DFT results

We ran rev-vdW-DF2 on Mo(C6H6)2 adsorbed on Si-terminated tetragonal MoSi2(112) precovered with 4.8 I per nm² (1.65 nm² cell) (remark: includes a transfer of charge that depends on the cell, and is probably overstated) and found that its r_max(Mo–C), adsorbate-internal bonds is 2.30 Å and its intra-adsorbate C–C bond length is 1.42 Å.